DFT results

formula; system; theory; remark; result
Si0.5Ge0.5(100)-(2×1), with one Cl on each dimer atom; one impact of a neutral 35 eV Ar atom, incident along the normal, aimed at a point 0.1 Å from the highest Si atom, on a line that passes 0.64 Å from Cl 1.9 Å above the top and 0.10 Å from Si at the top, slab at 0 K; r2SCAN molecular dynamics; "the slab is thin for this impact; one trajectory, not a mean"; maximum depth d_max of Ar below the topmost host atom (negative above it) -1.66 Å
initially bare W(110), after adding 14.2 O per nm²; one impact of a neutral 15 eV Ar atom, incident along the normal, on a line that passes 1.43 Å from O 1.2 Å above the top and 1.75 Å from O 1.2 Å above the top, slab at 0 K; r2SCAN molecular dynamics; one trajectory, not a mean; "maximum depth d_max of Ar below the topmost host atom (negative above it) -1.62 Å; projectile–O distance of closest approach 1.96 Å; projectile–W distance of closest approach 1.99 Å; peak recoil kinetic energy of any single W atom in the slab 0.85 eV; peak recoil kinetic energy of any single O atom in the slab 1.41 eV"